{"formula": "cesium calcium fluoride (Cs2CaF4)", "sg": "No. 139", "case": "(001)-oriented surface, t_film = 22.1 Å", "xc": "vdW-DF3-opt2", "CBM depth below vacuum [eV]": 1.20}
{"formula": "intermetallic Sr5CaZn6", "sg": "No. 65", "xc": "r2SCAN+SOC", "heat of formation [eV atom⁻¹]": -0.17}